Relaxed structures from a DFT study of these cases:
- a Si vacancy with added 3 H near the interface of Si3N4 on Si(001)
- a Si vacancy near the interface of Si3N4 on Si(001)

They can include metastable forms and reference structures, such as a clean host or a free molecule. Learned potentials proposed many of the starting structures, and made any amorphous part.

A periodic cell (H21N72Si162, charge -1), relaxed in r2SCAN:
255
Lattice="11.5491 0 0 0 11.5491 0 0.5542 0.4135 28.1478" pbc="T T T"
N 6.864 3.527 0.026
Si 6.566 8.946 0.039
N 11.403 5.025 0.089
N 6.562 10.634 0.122
H 0.114 5.986 0.276
N 4.04 3.928 0.462
N 4.161 0.221 0.572
Si 9.717 0.455 0.798
Si 9.924 4.556 0.976
Si 9.72 8.465 0.969
Si 2.482 3.457 1.142
Si 5.643 3.794 1.211
Si 2.553 11.517 1.236
Si 2.818 7.723 1.323
Si 5.65 11.411 1.411
Si 5.214 7.831 1.542
Si 9.968 2.367 2.218
Si 2.129 5.66 2.337
Si 9.771 6.387 2.372
Si 5.885 5.804 2.502
Si 9.633 10.202 2.482
Si 5.994 1.915 2.577
Si 2.168 9.636 2.574
Si 2.269 1.804 2.704
Si 5.718 9.675 2.928
Si 8.037 2.161 3.727
Si 0.189 6.051 3.693
Si 0.203 2.147 3.79
Si 7.872 6.045 3.764
Si 0.103 9.882 3.765
Si 3.968 5.767 3.883
Si 7.827 9.846 3.952
Si 4.147 1.928 4.057
Si 3.843 9.732 4.22
Si 0.185 4.11 5.11
Si 7.93 4.08 5.118
Si 0.174 7.919 5.131
Si 0.167 0.222 5.195
Si 7.894 0.268 5.228
Si 7.85 7.878 5.233
Si 4.048 3.927 5.302
Si 3.951 7.695 5.314
Si 4.006 0.12 5.495
Si 9.83 4.066 6.518
Si 9.813 7.845 6.531
Si 9.811 0.178 6.602
Si 2.064 4.032 6.566
Si 6.021 4.033 6.564
Si 2.023 7.84 6.609
Si 5.931 7.832 6.596
Si 2.014 0.199 6.691
Si 6.014 0.183 6.688
Si 9.814 2.158 7.914
Si 9.818 5.957 7.941
Si 9.808 9.745 7.923
Si 5.979 2.147 7.982
Si 2.039 2.153 7.987
Si 2.056 5.932 7.967
Si 5.969 5.932 7.967
Si 5.973 9.747 7.971
Si 2.068 9.759 7.971
Si 4.009 2.155 9.296
Si 7.914 2.157 9.316
Si 11.716 5.939 9.35
Si 4.009 5.959 9.298
Si 7.891 5.96 9.318
Si 7.899 9.716 9.316
Si 11.704 9.721 9.33
Si 4.019 9.765 9.303
Si 11.686 2.157 9.351
Si 4.016 0.179 10.583
Si 7.918 0.159 10.556
Si 11.69 11.7 10.582
Si 4.002 4.069 10.689
Si 7.885 4.081 10.717
Si 4.016 7.849 10.716
Si 11.725 4.069 10.755
Si 7.865 7.826 10.759
Si 11.739 7.823 10.769
Si 5.989 0.181 11.857
Si 2.065 11.713 11.897
Si 5.92 4.112 12.048
Si 9.799 11.662 11.959
Si 2.124 4.098 12.117
Si 9.8 4.07 12.1
Si 5.908 7.844 12.135
Si 9.799 7.782 12.119
Si 2.134 7.848 12.16
Si 2.022 2.059 13.25
Si 6.007 2.091 13.189
Si 9.8 2.049 13.267
Si 5.949 9.9 13.306
Si 9.799 9.759 13.363
Si 2.109 9.889 13.364
Si 2.174 5.948 13.643
Si 5.854 5.928 13.597
Si 9.803 5.914 13.608
H 3.119 1.876 14.234
H 4.899 1.966 14.163
Si 7.874 1.991 14.529
Si 11.695 2.005 14.592
Si 4.053 10.249 14.647
Si 7.86 9.745 14.678
Si 11.717 9.791 14.717
Si 7.804 5.84 14.929
Si 11.771 5.924 14.998
Si 4.031 6.032 15.211
H 3.916 3.202 15.357
Si 4.135 8.365 15.954
Si 7.819 11.707 15.95
Si 11.677 11.723 16.045
Si 7.849 3.722 16.072
Si 11.727 3.778 16.096
Si 7.765 7.868 16.148
Si 4.043 0.531 16.171
Si 11.854 7.987 16.249
Si 3.984 3.847 16.691
H 9.612 9.787 17.143
Si 9.685 0.665 17.276
Si 9.793 3.143 17.274
Si 9.743 8.296 17.302
Si 2.379 8.71 17.408
Si 5.974 11.675 17.42
Si 2.062 11.79 17.417
Si 5.91 8.552 17.482
Si 6.154 3.172 17.644
Si 1.817 3.29 17.745
N 6.12 10.119 18.244
N 2.101 10.246 18.295
N 6.302 1.529 18.482
N 1.623 1.633 18.508
N 2.773 7.443 18.553
H 6.346 6.603 18.713
N 5.657 7.352 18.723
N 9.806 3.987 18.872
N 6.655 4.317 18.94
N 1.334 4.521 18.946
H 11.584 7.18 18.907
H 6.897 10.087 18.915
N 4.022 5.096 19.443
Si 4.181 6.83 19.399
Si 9.92 11.156 19.402
Si 1.357 7.336 19.54
N 11.121 9.887 19.461
Si 9.817 8.71 19.611
Si 8.228 4.057 19.668
Si 11.332 4.242 19.757
Si 1.234 10.146 19.807
Si 0.775 1.361 20.055
N 8.739 10.073 20.125
N 10.659 0.863 20.245
Si 6.429 1.678 20.221
Si 5.38 4.295 20.182
Si 2.47 4.891 20.261
H 10.04 1.651 20.401
N 7.833 2.615 20.628
N 1.62 8.728 20.57
N 5.115 2.701 20.707
N 0.5 2.92 20.664
N 1.75 6.331 20.818
N 1.578 11.53 20.831
H 4.004 10.242 20.875
N 9.3 7.759 20.992
H 6.139 8.675 21.024
N 8.396 5.046 21.084
N 4.162 7.172 21.184
N 10.955 5.067 21.27
N 6.001 0.558 21.517
Si 2.583 7.72 21.53
H 6.517 5.798 21.592
Si 8.351 9.213 21.598
N 5.789 5.098 21.664
Si 9.597 6.146 21.677
N 6.625 9.209 21.745
N 3.091 4.373 21.815
N 3.992 10.392 21.887
Si 11.252 3.489 22.045
Si 8.302 3.59 21.995
Si 4.892 1.791 22.155
Si 4.291 5.701 22.204
Si 2.655 11.47 22.229
Si 5.705 10.568 22.29
N 3.177 1.571 22.369
N 9.789 2.783 22.391
H 11.601 8.736 22.453
Si 2.509 3.103 22.833
H 11.032 11.568 22.799
N 11.316 7.972 23.055
N 2.422 8.071 23.121
N 0.825 3.039 23.22
N 8.968 9.536 23.234
N 9.293 6.413 23.417
N 7.991 3.806 23.712
N 5.446 2.029 23.818
Si 9.823 8.081 23.825
N 2.107 10.834 23.814
N 10.899 11.52 23.81
N 8.228 0.94 23.859
Si 9.107 2.413 23.905
N 4.225 5.941 23.915
Si 1.112 7.427 23.934
N 6.058 10.817 24.004
N 1.362 5.784 24.093
H 4.445 7.919 24.238
Si 9.235 11.076 24.175
Si 2.677 9.242 24.318
Si 6.592 0.876 24.44
N 3.085 3.523 24.375
H 0.598 5.267 24.516
Si 8.395 5.323 24.475
Si 2.831 5.198 24.741
N 4.309 8.815 24.698
Si 11.986 2.737 24.839
Si 0.806 11.533 24.772
N 7.046 6.296 24.888
Si 5.499 5.634 25.015
N 10.279 2.503 25.077
Si 4.471 2.791 25.066
N 1.414 8.426 25.332
Si 5.564 9.765 25.286
N 1.296 1.48 25.534
N 10.104 8.39 25.554
N 5.244 4.133 25.791
N 11.949 4.078 25.903
N 8.818 10.832 25.855
N 9.119 4.883 26.011
N 11.893 10.709 26.147
N 6.583 1.002 26.188
Si 10.309 3.719 26.25
N 3.93 1.726 26.314
N 6.989 8.834 26.282
Si 11.67 9.03 26.261
Si 6.772 7.07 26.444
Si 8.827 9.219 26.352
N 2.817 5.332 26.485
N 4.757 10.573 26.524
N 5.196 6.514 26.571
Si 2.311 1.712 26.937
Si 5.043 0.629 26.998
H 4.042 10.033 26.994
Si 8.008 11.933 27.028
Si 4.445 5.057 27.068
Si 1.42 4.571 27.156
H 10.263 3.255 27.634
Si 8.587 5.08 27.679
N 7.794 6.579 27.69
Si 12.003 11.072 27.824
N 9.039 1.325 27.899
N 2.06 3.176 27.936
H 2.991 8.323 28.04
N 11.609 9.243 28.03
N 2.043 11.878 27.993
H 7.759 2.972 28.118
H 8.388 7.309 28.073
N 8.848 8.997 28.063

A periodic cell (H21N72Si162, charge -1), relaxed in r2SCAN:
255
Lattice="11.5491 0 0 0 11.5491 0 0.5542 0.4135 28.1478" pbc="T T T"
N 6.865 3.53 0.024
Si 6.568 8.95 0.044
N 11.402 5.028 0.088
N 6.562 10.638 0.12
H 0.12 5.985 0.286
N 4.043 3.93 0.462
N 4.163 0.224 0.57
Si 9.718 0.458 0.8
Si 9.925 4.557 0.979
Si 9.723 8.468 0.971
Si 2.484 3.459 1.145
Si 5.646 3.796 1.213
Si 2.554 11.519 1.236
Si 2.82 7.724 1.323
Si 5.651 11.414 1.412
Si 5.215 7.831 1.543
Si 9.97 2.367 2.22
Si 2.131 5.661 2.339
Si 9.773 6.388 2.374
Si 5.888 5.804 2.505
Si 9.635 10.204 2.482
Si 5.996 1.916 2.578
Si 2.17 9.637 2.572
Si 2.271 1.804 2.704
Si 5.72 9.676 2.927
Si 8.038 2.158 3.728
Si 0.191 6.05 3.695
Si 0.205 2.145 3.79
Si 7.875 6.044 3.766
Si 0.106 9.883 3.763
Si 3.969 5.766 3.885
Si 7.828 9.846 3.951
Si 4.148 1.926 4.057
Si 3.844 9.73 4.22
Si 0.187 4.106 5.111
Si 7.931 4.076 5.118
Si 0.179 7.921 5.13
Si 0.168 0.219 5.196
Si 7.895 0.266 5.229
Si 7.854 7.878 5.232
Si 4.05 3.924 5.304
Si 3.953 7.694 5.316
Si 4.008 0.117 5.496
Si 9.831 4.056 6.516
Si 9.818 7.846 6.527
Si 9.812 0.174 6.602
Si 2.065 4.026 6.567
Si 6.022 4.026 6.566
Si 2.026 7.838 6.613
Si 5.935 7.829 6.596
Si 2.015 0.196 6.692
Si 6.014 0.181 6.69
Si 9.808 2.15 7.918
Si 9.818 5.952 7.927
Si 9.804 9.742 7.926
Si 2.043 2.147 7.99
Si 5.979 2.142 7.987
Si 2.062 5.926 7.967
Si 5.975 5.928 7.963
Si 5.977 9.744 7.971
Si 2.072 9.757 7.977
Si 4.009 2.147 9.304
Si 7.912 2.148 9.326
Si 11.685 2.146 9.348
Si 4.017 5.944 9.296
Si 7.9 5.944 9.308
Si 11.71 5.927 9.336
Si 7.898 9.723 9.324
Si 11.703 9.72 9.331
Si 4.027 9.768 9.307
Si 4.044 0.174 10.6
Si 7.888 0.159 10.582
Si 11.686 11.695 10.592
Si 4.027 4.061 10.696
Si 7.869 4.074 10.719
Si 11.712 4.06 10.746
Si 4.024 7.838 10.703
Si 7.873 7.813 10.738
Si 11.729 7.808 10.753
Si 5.984 0.276 11.928
Si 2.076 11.708 11.888
Si 9.787 11.671 11.961
Si 5.932 4.01 12.077
Si 2.118 4.081 12.086
Si 9.789 4.054 12.093
Si 2.128 7.822 12.13
Si 5.923 7.821 12.114
Si 9.794 7.777 12.112
Si 2.025 2.056 13.239
Si 9.754 2.048 13.288
Si 2.08 9.858 13.328
Si 5.987 9.892 13.252
Si 5.709 2.093 13.38
Si 9.792 9.758 13.354
Si 2.152 5.922 13.619
Si 5.875 5.885 13.558
Si 9.796 5.905 13.593
H 3.229 1.986 14.097
Si 7.752 2.009 14.458
Si 11.687 2.016 14.575
Si 4.063 10.06 14.563
Si 7.856 9.742 14.678
Si 11.711 9.781 14.71
Si 7.802 5.825 14.921
Si 11.76 5.92 14.984
Si 4.035 5.981 15.155
H 4.4 1.417 15.389
H 3.909 3.161 15.451
Si 7.841 11.737 15.908
Si 7.852 3.702 16.05
Si 4.139 8.269 15.976
Si 11.652 11.73 16.017
Si 11.722 3.783 16.089
Si 7.777 7.854 16.137
Si 11.846 7.979 16.242
Si 4.064 11.777 16.21
Si 3.977 3.945 16.713
H 9.61 9.787 17.14
Si 9.683 0.678 17.269
Si 9.791 3.15 17.267
Si 9.743 8.297 17.302
Si 2.002 0.262 17.403
Si 2.364 8.693 17.397
Si 6.067 11.657 17.435
Si 5.936 8.524 17.48
Si 6.169 3.216 17.643
Si 1.809 3.34 17.744
N 6.15 10.099 18.241
N 2.109 10.26 18.264
N 6.298 1.542 18.471
N 1.627 1.659 18.491
N 2.776 7.448 18.558
H 6.354 6.595 18.742
N 5.668 7.347 18.737
N 9.805 3.998 18.869
N 6.656 4.336 18.95
H 11.586 7.199 18.915
H 6.918 10.047 18.922
N 1.324 4.551 18.954
Si 4.185 6.84 19.41
N 11.134 9.895 19.447
Si 9.929 11.161 19.39
N 4.018 5.107 19.45
Si 1.36 7.347 19.548
Si 9.828 8.714 19.61
Si 8.231 4.069 19.669
Si 11.325 4.255 19.758
Si 1.246 10.159 19.791
Si 0.782 1.376 20.047
N 8.753 10.078 20.122
N 10.669 0.871 20.229
Si 6.427 1.688 20.218
Si 5.377 4.305 20.189
Si 2.465 4.907 20.272
H 10.048 1.657 20.386
N 7.833 2.623 20.621
N 1.64 8.748 20.56
N 5.114 2.709 20.704
N 0.504 2.932 20.658
N 1.75 6.349 20.831
N 1.592 11.545 20.813
H 4.01 10.255 20.872
N 9.306 7.764 20.99
H 6.145 8.68 21.024
N 8.398 5.052 21.087
N 4.166 7.183 21.189
N 10.956 5.073 21.274
N 6.002 0.566 21.511
Si 2.59 7.739 21.534
H 6.521 5.8 21.602
Si 8.36 9.22 21.597
N 5.787 5.106 21.67
Si 9.6 6.153 21.681
N 6.632 9.22 21.739
N 3.091 4.383 21.818
N 3.996 10.4 21.883
Si 11.255 3.492 22.044
Si 8.306 3.593 21.994
Si 4.894 1.799 22.155
Si 4.291 5.711 22.212
Si 2.659 11.478 22.226
Si 5.71 10.575 22.289
N 3.18 1.579 22.367
N 9.791 2.782 22.385
H 11.603 8.757 22.472
Si 2.511 3.111 22.835
H 11.032 11.574 22.798
N 11.318 7.977 23.054
N 2.423 8.083 23.122
N 0.827 3.044 23.217
N 8.973 9.542 23.232
N 9.295 6.42 23.419
N 7.997 3.81 23.709
N 5.449 2.035 23.816
Si 9.826 8.086 23.828
N 2.107 10.841 23.808
N 10.9 11.525 23.809
N 8.23 0.945 23.857
Si 9.111 2.416 23.903
N 4.224 5.949 23.919
Si 1.114 7.434 23.936
N 6.061 10.823 24.002
N 1.363 5.791 24.094
H 4.445 7.924 24.239
Si 9.237 11.081 24.176
Si 2.679 9.252 24.321
Si 6.595 0.882 24.441
N 3.088 3.53 24.376
H 0.6 5.277 24.524
Si 8.398 5.327 24.477
Si 2.831 5.204 24.746
N 4.312 8.822 24.695
Si 11.99 2.743 24.839
Si 0.807 11.54 24.772
N 7.048 6.3 24.887
Si 5.5 5.64 25.019
N 10.283 2.51 25.073
Si 4.473 2.796 25.067
N 1.416 8.435 25.332
Si 5.569 9.77 25.286
N 1.3 1.486 25.532
N 10.106 8.396 25.555
N 5.245 4.138 25.791
N 11.952 4.083 25.902
N 8.818 10.836 25.853
N 9.121 4.886 26.01
N 11.894 10.716 26.146
N 6.585 1.009 26.186
Si 10.312 3.723 26.25
N 3.932 1.73 26.311
N 6.991 8.839 26.279
Si 11.671 9.037 26.263
Si 6.775 7.075 26.444
Si 8.827 9.224 26.354
N 2.82 5.338 26.487
N 4.758 10.579 26.52
N 5.199 6.518 26.572
Si 2.313 1.716 26.938
Si 5.045 0.634 26.999
H 4.051 10.035 26.997
Si 8.01 11.937 27.029
Si 4.448 5.061 27.071
Si 1.422 4.574 27.159
H 10.266 3.255 27.632
Si 8.59 5.082 27.68
N 7.799 6.583 27.688
Si 12.004 11.078 27.825
N 9.043 1.328 27.897
N 2.063 3.179 27.935
H 2.995 8.323 28.039
N 11.61 9.248 28.029
N 2.045 11.882 27.991
H 7.761 2.976 28.119
H 8.39 7.311 28.076
N 8.849 9.001 28.063

A periodic cell (H21N72Si162, net moment 1 μB), relaxed in r2SCAN:
255
Lattice="11.5491 0 0 0 11.5491 0 0.5542 0.4135 28.1478" pbc="T T T"
N 6.862 3.528 0.027
Si 6.564 8.949 0.043
N 11.402 5.027 0.093
N 6.56 10.638 0.124
H 0.107 5.991 0.276
N 4.038 3.931 0.466
N 4.158 0.223 0.574
Si 9.716 0.458 0.798
Si 9.922 4.555 0.978
Si 9.72 8.468 0.971
Si 2.48 3.457 1.145
Si 5.641 3.794 1.212
Si 2.55 11.517 1.237
Si 2.813 7.722 1.321
Si 5.646 11.412 1.413
Si 5.209 7.831 1.54
Si 9.966 2.367 2.218
Si 2.124 5.659 2.336
Si 9.767 6.388 2.372
Si 5.881 5.803 2.501
Si 9.629 10.205 2.482
Si 5.991 1.913 2.577
Si 2.162 9.633 2.571
Si 2.265 1.802 2.705
Si 5.712 9.673 2.927
Si 8.034 2.156 3.723
Si 0.182 6.046 3.692
Si 0.198 2.142 3.788
Si 7.868 6.042 3.761
Si 0.097 9.878 3.763
Si 3.963 5.764 3.881
Si 7.821 9.843 3.947
Si 4.144 1.924 4.055
Si 3.836 9.727 4.217
Si 0.178 4.103 5.106
Si 7.923 4.074 5.111
Si 0.165 7.915 5.129
Si 0.159 0.216 5.192
Si 7.887 0.263 5.222
Si 7.843 7.875 5.226
Si 4.042 3.921 5.298
Si 3.944 7.69 5.311
Si 3.999 0.114 5.492
Si 9.821 4.053 6.51
Si 9.801 7.84 6.526
Si 9.801 0.17 6.597
Si 2.056 4.024 6.559
Si 6.015 4.025 6.557
Si 2.014 7.834 6.604
Si 5.926 7.826 6.588
Si 2.006 0.192 6.686
Si 6.007 0.176 6.682
Si 9.799 2.147 7.911
Si 9.803 5.944 7.926
Si 9.796 9.74 7.92
Si 2.028 2.145 7.981
Si 5.969 2.139 7.975
Si 2.047 5.924 7.956
Si 5.964 5.924 7.955
Si 5.968 9.74 7.963
Si 2.058 9.752 7.965
Si 3.999 2.146 9.286
Si 7.897 2.143 9.317
Si 11.672 2.144 9.342
Si 7.883 5.938 9.309
Si 11.698 5.928 9.327
Si 4.004 5.95 9.279
Si 7.887 9.709 9.317
Si 11.693 9.713 9.323
Si 4.014 9.753 9.29
Si 4.004 0.165 10.568
Si 7.899 11.703 10.568
Si 11.672 11.691 10.578
Si 3.984 4.064 10.67
Si 7.862 4.06 10.721
Si 11.692 4.063 10.732
Si 4.011 7.835 10.699
Si 7.868 7.805 10.74
Si 11.722 7.806 10.747
Si 2.057 11.7 11.879
Si 5.955 11.722 11.87
Si 9.785 11.661 11.963
Si 2.092 4.098 12.074
Si 5.884 4.085 12.052
Si 9.78 4.06 12.097
Si 2.119 7.822 12.127
Si 5.913 7.81 12.104
Si 9.792 7.774 12.11
Si 2.05 2.063 13.204
Si 5.973 2.074 13.196
Si 9.803 2.046 13.275
Si 2.075 9.856 13.324
Si 5.985 9.856 13.272
Si 9.798 9.75 13.356
Si 2.146 5.929 13.621
Si 5.864 5.906 13.586
Si 9.797 5.909 13.596
H 3.29 2.003 14.014
Si 7.841 1.998 14.532
Si 11.733 2.021 14.587
Si 4.056 10.052 14.562
Si 7.866 9.728 14.681
Si 11.714 9.78 14.714
Si 7.808 5.832 14.924
Si 11.759 5.926 14.99
Si 4.021 5.992 15.17
H 4.403 1.429 15.402
H 3.913 3.182 15.459
Si 7.858 11.705 15.936
Si 4.14 8.274 15.987
Si 11.661 11.73 16.019
Si 7.856 3.726 16.077
Si 11.727 3.792 16.094
Si 7.782 7.853 16.15
Si 11.85 7.983 16.248
Si 4.086 11.773 16.2
Si 3.982 3.961 16.726
H 9.613 9.787 17.133
Si 9.7 0.68 17.282
Si 9.8 3.153 17.279
Si 9.751 8.3 17.311
Si 2.009 0.271 17.404
Si 2.368 8.698 17.404
Si 6.074 11.658 17.449
Si 5.939 8.524 17.49
Si 6.169 3.22 17.659
Si 1.81 3.346 17.751
N 6.152 10.1 18.248
N 2.122 10.271 18.26
N 6.3 1.546 18.474
N 1.636 1.665 18.488
N 2.779 7.448 18.556
N 5.668 7.346 18.738
H 6.361 6.601 18.759
N 9.81 4.001 18.872
H 11.591 7.201 18.914
H 6.912 10.047 18.939
N 6.659 4.34 18.955
N 1.328 4.555 18.955
N 4.02 5.106 19.449
Si 4.186 6.84 19.416
N 11.143 9.896 19.442
Si 9.939 11.161 19.402
Si 1.364 7.349 19.551
Si 9.835 8.717 19.619
Si 8.235 4.072 19.677
Si 11.33 4.259 19.765
Si 1.256 10.165 19.793
Si 0.792 1.38 20.054
N 8.762 10.082 20.127
N 10.679 0.878 20.228
Si 6.431 1.691 20.229
Si 5.379 4.308 20.199
Si 2.469 4.909 20.279
H 10.056 1.659 20.403
N 7.838 2.624 20.622
N 1.65 8.752 20.555
N 5.117 2.711 20.707
N 0.512 2.937 20.661
N 1.753 6.352 20.832
N 1.601 11.549 20.812
H 4.016 10.265 20.873
N 9.308 7.766 20.99
H 6.142 8.672 21.037
N 8.402 5.054 21.091
N 4.169 7.184 21.191
N 10.959 5.075 21.277
N 6.004 0.567 21.514
Si 2.594 7.744 21.538
H 6.525 5.803 21.609
Si 8.361 9.22 21.604
N 5.789 5.111 21.674
Si 9.604 6.156 21.688
N 6.635 9.223 21.739
N 3.096 4.385 21.821
N 3.999 10.401 21.886
Si 11.258 3.493 22.05
Si 8.311 3.594 21.999
Si 4.896 1.8 22.162
Si 4.293 5.714 22.22
Si 2.664 11.48 22.234
Si 5.712 10.575 22.295
N 3.182 1.581 22.368
N 9.795 2.781 22.386
H 11.603 8.773 22.495
Si 2.514 3.112 22.84
H 11.033 11.574 22.801
N 11.317 7.976 23.053
N 2.422 8.086 23.124
N 0.83 3.043 23.22
N 8.975 9.542 23.235
N 9.296 6.42 23.422
N 8 3.81 23.711
N 5.45 2.036 23.82
Si 9.827 8.086 23.834
N 2.108 10.843 23.81
N 10.901 11.526 23.812
N 8.231 0.945 23.859
Si 9.113 2.415 23.906
N 4.225 5.952 23.924
Si 1.114 7.434 23.937
N 6.062 10.823 24.006
N 1.364 5.791 24.094
H 4.444 7.923 24.245
Si 9.237 11.082 24.18
Si 2.679 9.252 24.326
Si 6.596 0.883 24.446
N 3.09 3.532 24.38
H 0.601 5.278 24.526
Si 8.397 5.328 24.482
N 4.312 8.824 24.697
Si 11.991 2.744 24.842
Si 2.831 5.206 24.75
Si 0.807 11.541 24.776
N 7.048 6.301 24.89
Si 5.501 5.641 25.024
N 10.284 2.51 25.076
Si 4.474 2.797 25.072
N 1.415 8.435 25.334
Si 5.568 9.77 25.29
N 1.301 1.487 25.534
N 10.105 8.396 25.558
N 5.245 4.139 25.796
N 11.952 4.087 25.902
N 8.817 10.837 25.857
N 9.12 4.885 26.014
N 11.893 10.715 26.148
N 6.583 1.008 26.19
N 3.931 1.731 26.316
Si 10.313 3.724 26.252
N 6.99 8.839 26.283
Si 11.671 9.037 26.266
Si 6.775 7.076 26.448
Si 8.827 9.225 26.356
N 2.818 5.34 26.491
N 4.756 10.579 26.523
N 5.199 6.519 26.576
Si 2.312 1.717 26.94
Si 5.042 0.634 27.001
H 4.046 10.036 26.997
Si 8.008 11.938 27.033
Si 4.446 5.063 27.075
Si 1.42 4.576 27.161
H 10.269 3.256 27.635
Si 8.586 5.081 27.682
N 7.797 6.582 27.693
Si 12.002 11.077 27.826
N 9.039 1.33 27.9
N 2.059 3.18 27.938
H 2.988 8.321 28.037
N 11.608 9.248 28.032
N 2.042 11.883 27.994
H 7.757 2.974 28.118
H 8.392 7.31 28.077
N 8.847 9.001 28.066
